amorphous Ga-Zn mixed oxide with a molar Ga-to-Zn ratio of 5:1, O atom (bonded to 3 Ga; 2.94 Å from the defect) at interstitial H (charge -1; as a hydroxyl; nearest metals Ga at 2.4 Å, Ga at 2.5 Å, Ga at 2.6 Å, Ga at 3.1 Å and Ga at 3.2 Å) by r2SCAN meta-GGA (remark: not checked against measurements; a learned potential made the glass; metals trap two of the electrons; includes a lasting rearrangement of the glass; without the cell's charged background, about 0.2 eV higher per unit of positive charge; with the core hole its sign may differ) -> initial-state O 1s core-level shift (CLS) from the mean O binding energy in the defect-free film 0.38 eV, initial-state contribution to the O 1s binding energy shift, referenced to the same atom with no defect present 0.21 eV
amorphous In-Zn oxide (In:Zn = 1:5), O atom (bonded to 1 In and 3 Zn; 3.20 Å from the defect) at interstitial H (charge -1; as a hydroxyl; nearest metals Zn at 2.4 Å, Zn at 2.4 Å, Zn at 2.4 Å, Zn at 2.6 Å and Zn at 2.7 Å) by r2SCAN meta-GGA (remark: not checked against measurements; a learned potential made the glass; metals trap two of the electrons, and in HSE06 such forms are almost never as stable as charge +1; includes a lasting rearrangement of the glass; without the cell's charged background, about 0.2 eV higher per unit of positive charge; with the core hole its sign may differ) -> initial-state O 1s core-level shift (CLS) from the mean O binding energy in the defect-free film 0.13 eV, initial-state contribution to the O 1s binding energy shift, referenced to the same atom with no defect present -0.11 eV
a-InGaZnO<sub>4</sub>, O atom (bonded to 1 Ga and 2 Zn; 3.73 Å from the defect) at an O vacancy with one H 2.3 Å away (charge -1; as H on metal; the missing O was bonded to 3 In and 1 Ga; the metals nearest to the vacant site are In at 1.9 Å, In at 1.9 Å, Ga at 2.1 Å, In at 2.6 Å and Ga at 3.6 Å) by r2SCAN meta-GGA (remark: not checked against measurements; a learned potential made the glass; it may ionize in a larger cell; metals trap two of the electrons, and in HSE06 such forms are almost never as stable as charge +1; without the cell's charged background, about 0.2 eV higher per unit of positive charge; with the core hole its sign may differ) -> initial-state O 1s core-level shift (CLS) from the mean O binding energy in the defect-free film -0.58 eV, initial-state contribution to the O 1s binding energy shift, referenced to the same atom with no defect present -0.04 eV
amorphous 2:3:1 indium-gallium-zinc oxide, O atom (bonded to 2 In and 1 Zn; to 3 In without the defect; 1.66 Å from the defect) at interstitial H (charge -1; as a hydroxyl; nearest metals Zn at 2.2 Å, In at 2.4 Å, In at 2.6 Å, In at 2.8 Å and Ga at 3.3 Å) by r2SCAN meta-GGA (remark: not checked against measurements; a learned potential made the glass; metals trap two of the electrons, and in HSE06 such forms are almost never as stable as charge +1; without the cell's charged background, about 0.2 eV higher per unit of positive charge; with the core hole its sign may differ) -> initial-state O 1s core-level shift (CLS) from the mean O binding energy in the defect-free film -1.05 eV, initial-state contribution to the O 1s binding energy shift, referenced to the same atom with no defect present -0.51 eV